Computed values

compound	case	functional	remark	adsorption energy per NH3 relative to the bare film (negative if favorable) [eV]
freestanding (110)-oriented tetragonal HfO2 (P42/nmc) thin film with a thickness of 6 cation layers	hkl in the 3.6 × 3.6 × 5.2 Å cell setting, 2 NH3/26 Å² adsorbed on each face	one-shot HSE06 on r2SCAN+rVV10 orbitals and geometries	not checked against measurements; it may have no barrier to the lower form; the bare film was held to its symmetry; only metastable	-0.646